First-principles data

compound, symmetry, functional, formation enthalpy [eV atom⁻¹], measured
Li4SrP2, R-3m, r²SCAN, -0.96, -
SrYbRh4, F-43m, r²SCAN, -0.42, -
KMgH3, Pm-3m, r2SCAN+rVV10, -0.38, -
Zr2RuPd, Fm-3m, r²SCAN, -0.61, -
alpha-CaAlF5, C2/c, r2SCAN+rVV10, -4.06, -
Li4Pd2SiAs, P-4m2, r²SCAN, -0.62, -
SiCH2Br2, Ima2, r2SCAN+rVV10, -0.52, -
NaAlH4, I-4, GGA-PBEsol, -0.09, NaAlH4 (I41/a): formation enthalpy -27 kcal/mol (298 K)